Simulation summary

1. a-HfO2/a-In2O3 interface with a nearby oxygen vacancy, 0.6 Å into the amorphous In2O3 from interface 1: TASK (remark: one site in one model; one charge is only metastable; the glass itself may hold the carrier; a lower structure may be missing; the same calculation in HSE06 missed its lab check) +2/+1 CTL referenced to the VBM of amorphous In2O3 2.03 eV